Computed values

Calculations on one Ar atom in As<sub>2</sub>Se<sub>3</sub> in non-crystalline form (at one cell's lowest site, centred 2.69 Å from the nearest atom of the undisturbed glass, closest contact Ar to Se 3.35 Å) with r2SCAN+rVV10 (remark: not checked against measurements; a learned potential made the glass) yield a gas insertion energy E<sub>ins</sub> (w.r.t. the free gas, negative for binding) of 0.02 eV and a zero-point energy (ZPE) contribution to the energy of solution of 0.02 eV. With RPBE, we obtain for Ni diffusion along the coincidence interface of Rh(111) with Al-terminated α-Al2O3(0001) (matched at 3:1 surface cells, rotated by 30°, Al2O3 strained by -2.2% and -2.2%) (remark: the same calculation in r2SCAN missed its lab check; an idealized interface; the cell's two interfaces act on each other across the thin layer) an E<sub>segr</sub> vs the solute in its ground-state site in bulk Rh (<0 = bound) of -0.16 eV. Calculations on the reaction Mo(C6H6)2* → Mo(C6H6)* + C6H6* on Mo(110) precovered with 9.1 NH per nm² (1.75 nm² cell) with harmonic transition-state theory on optB88-vdW//rev-vdW-DF2 (remark: the same calculation in rev-vdW-DF2 missed its lab check on clean surfaces' barriers; the layer rearranges into a higher form than its reference, and a lower one may exist; the layer has a lower arrangement that the search missed; the barrier may be too high, as the path starts above the reactants' lowest state; the saddle has no imaginary mode on a rigid slab; DFT didn't follow the whole path; may be too fast, as any rise to the separated fragments isn't counted) yield a lg(k<sub>fwd</sub>/s⁻¹) at 200 °C of 1.2, a lg(k<sub>fwd</sub>/s⁻¹) at 300 °C of 3.1 and a lg(k<sub>fwd</sub>/s⁻¹) at 400 °C of 4.5. Calculations on an ordered monolayer of the thiol C6HF5S (R-SH → RS* + ½ H2, R = pentafluorophenyl) on Ni(111) (clean surface) (3.21 molecules per nm², 2 per cell) with rev-vdW-DF2 (remark: not checked against measurements) yield a reaction energy per molecule relative to the uncoated surface and gas-phase molecules (negative = favorable) of -1.95 eV, a reaction energy per unit area relative to the uncoated surface and gas-phase molecules (negative = favorable) of -6.3 eV/nm² and a WF of the uncoated surface of 5.36 eV. Calculations on a Si atom (in C2H6ClO3Si; bonded to O, C and Cl, and to O of the surface) of the adsorbed product of the step O-SiMe2Cl* + O3 → O-SiMeCl(OOOMe)* (earlier: SiMe2Cl2 binds at O-H and loses Cl as HCl) on OH-terminated α-cristobalite SiO<sub>2</sub>(101) bearing 4.9 single Si–OH groups per square nanometer (coverage 0.61 per nm²) with r2SCAN on r2SCAN+rVV10 geometries (remark: the product may have lower forms) yield a Si Bader charge (ground state) of 3.02 e, a final-state partial charge on Si from Bader analysis, including the charge of the core hole of 2.70 e and a core-hole-induced increase in the adsorbate's Bader electron count (overestimates CT) of 0.21. Calculations on the reaction OH* + H2S → SH* + H2O (surface group's replacement) on hydroxylated hexagonal La2O3(0001), with 10.0 OH per nm² (1.20 nm² cell) with r2SCAN+rVV10 (remark: not checked against measurements; no saddle was found; the barrier from the intact adsorbed state is unknown; the product isn't quite the equation's) yield an activation barrier from the start of the path of 0.00 eV and an effective energy barrier including the desorption step (largest climb from any state to any later state) of 0.43 eV. Calculations on a surface Pd atom (bonded to 9 Pd, and to Cl of the adsorbate; 0.1 Å above the adsorbate-free surface's top heavy atom; one of 7 alike) beside the adsorbed product of the step MoCl5 → MoCl4* + Cl* on adsorbate-free Pd (111) facet (coverage 0.95 per nm²) with PBEsol ΔSCF on r2SCAN+rVV10 geometries (remark: its lab check passed, but had no case like this; may be in another magnetic state; the product may have lower forms) yield a Pd 3d5/2 binding energy (referenced to the Fermi level, calibrated to one measured line) of 334.93 eV and a Pd 3d5/2 core-level shift with respect to the substrate line of -0.15 eV. Calculations on F diffusion along the (11-21)[1-100] symmetric tilt grain boundary in hcp Ru with r2SCAN (remark: this method missed its lab check) yield an Arrhenius activation energy for diffusion along [1-100], including any point-defect formation term of 2.20 eV, an Arrhenius activation energy for diffusion along [11-2-6], including any point-defect formation term of 2.20 eV, an activation energy in the easiest direction minus the bulk value of 0.26 eV and a Q<sub>gb</sub>,min − Q<sub>bulk</sub> + E<sub>seg</sub> of -0.88 eV. Calculations on single Bi atom on freestanding monolayer 1H-MoTe<sub>2</sub> with an O_Te substitutional defect in the upper face with r2SCAN+rVV10 (remark: not checked against measurements; assumes that the spin changes freely) yield a through-layer migration barrier for an atom landing on the upper face, relative to its landing site of 3.22 eV and an E<sub>b</sub>(bottom→top) through the sheet, referenced to the landing site of 3.00 eV. With optB88-vdW//rev-vdW-DF2, we obtain for the reaction Al(MeCp)(CH3)* → Al(MeCp)* + CH3* on Al-terminated D023-ZrAl3(110) (remark: the same calculation in rev-vdW-DF2 missed its lab check) a forward activation barrier from the adsorbed reactant of 0.12 eV. Calculations on a single Ge atom adsorbed on Si(111) with a monolayer of F (one atop each top-layer Si atom) with r2SCAN+rVV10 (remark: a lower site may have been missed; an idealized termination) yield a shortest interatomic distance to F at the top of the lowest hopping barrier of 2.18 angstrom, a Δz from the clean surface's topmost atom, at the saddle point of the hop with the lowest activation energy of 0.78 angstrom and a magnitude of the adatom's Hirshfeld magnetic moment (spin only) at the easiest hop's transition state of 1.27 μ_B. Calculations on a C atom (in C2H5Zn; bonded to 3 H and C) of the adsorbed product of the step O-H* + ZnEt2 → O-ZnEt* + C2H6 on hydroxylated rutile SnO<sub>2</sub>(110) with 4.7 terminal and 4.7 bridging OH per nm² (coverage 0.78 per nm²) with HSE06 ΔSCF on r2SCAN+rVV10 geometries (remark: not checked against measurements; the product may have lower forms) yield a core-level C 1s binding-energy shift relative to C bonded to 3 H and C in gaseous ZnEt2 of -0.92 eV.